DFT results

Ba2AuGa3Al4 (P-4m2, No. 115)
functional: DFT (r2SCAN)
lattice parameter a: 4.527 Å
cell parameter along the c axis: 11.06 Å

Zr3Pt2PdZn3 (P31m), neutral B interstitial, 27-atom cell, from the pure elements
functional: DFT-PBEsol
ΔEf: 1.12 eV

ordered Sn0.5Ge0.5SSe (P21/m, No. 11)
functional: r2SCAN+rVV10
remark: doubtful
effective mass of electrons: 0.37 m₀

WMo2Si6 (Fmmm, No. 69)
functional: DFT (r2SCAN)
atomic volume: 13.4 Å³/atom